Simulation summary

compound; symmetry; method; result
monoclinic Bi2Ac4N2S; C2/m, No. 12; r²SCAN+rVV10; "interband ε2 (3 eV) 9.9; interband ε2 (5 eV) 8.5"
monoclinic V4Mn3NaO12; C2/m, No. 12; r²SCAN+U; "interband ε2 (3 eV) 2.5; interband ε2 (5 eV) 5.9"
monoclinic InZn2Cu; P21/m, No. 11; r²SCAN; "interband ε2 (0.5 eV) 111; interband ε2 (0.75 eV) 92; interband ε2 (1 eV) 59; interband ε2 (1.25 eV) 55; interband ε2 (1.5 eV) 39; interband ε2 (2 eV) 29"
HfNbMnCo; F-43m; r²SCAN; "interband ε2 (0.5 eV) 63; interband ε2 (0.75 eV) 17; interband ε2 (1 eV) 23; interband ε2 (1.25 eV) 32; interband ε2 (1.5 eV) 29; interband ε2 (2 eV) 26"
tetragonal Ag2SrBaO4; I4/mmm, No. 139; r²SCAN; "interband ε2 (3 eV) 1.5; interband ε2 (5 eV) 2.1"
hexagonal Pr2CBr; P63/mmc, No. 194; r²SCAN; "interband ε2 (3 eV) 7.3; interband ε2 (5 eV) 5.6"
hexagonal Li2As; P-62c, No. 190; r²SCAN; "interband ε2 (3 eV) 5.4; interband ε2 (5 eV) 13"
ScTaRuRh; F-43m; r²SCAN; "interband ε2 (3 eV) 17; interband ε2 (5 eV) 15"
monoclinic PdY6Se5; C2/m, No. 12; r²SCAN; "interband ε2 (3 eV) 4.0; interband ε2 (5 eV) 7.1"
rhombohedral Ga2CaBa2; R-3m, No. 166; r²SCAN; "interband ε2 (0.5 eV) 24; interband ε2 (0.75 eV) 19; interband ε2 (1 eV) 18; interband ε2 (1.25 eV) 19; interband ε2 (1.5 eV) 22; interband ε2 (2 eV) 14"
tetragonal GaNiMg4; I4/mcm, No. 140; r²SCAN; "interband ε2 (3 eV) 11; interband ε2 (5 eV) 2.8"
orthorhombic Sn3In2Mg2; Cmmm, No. 65; r²SCAN; "interband ε2 (3 eV) 7.1; interband ε2 (5 eV) 1.7"